Calculated properties

Calculations on Ruddlesden-Popper Sr4Ti3O10 with 2 Al for Ti and 1 O vacancy in 2 formula units (lowest arrangement found, stress-free, space group Amm2) with r2SCAN+rVV10 (remark: not checked against measurements) yield a largest displacement of O from its ideal site of 0.14 Å.